Computed values

DFT-PBEsol predicts that Sn$_{3}$ZnPb$_{2}$S$_{6}$ [C2/m] has an onset energy of strong light absorption (abs. coeff. 10/μm) of 1.143 eV, an optical reflectance for 589 nm light of 48.45 %, a n(589 nm) of 4.724, an optical constant k at λ = 589 nm of 1.972, a n(193 nm) of 1.079 and an optical constant k at λ = 193 nm of 1.860. DFT-PBEsol predicts that CaCsSbCl$_{6}$ [P312] (under biaxial strain of -0.5% in the (0001) plane) has an onset energy of strong light absorption (abs. coeff. 10/μm) of 3.568 eV, an optical reflectance for 589 nm light of 11.10 %, a n(589 nm) of 1.999, an optical constant k at λ = 589 nm of 0.000, a n(193 nm) of 0.881 and an optical constant k at λ = 193 nm of 0.289.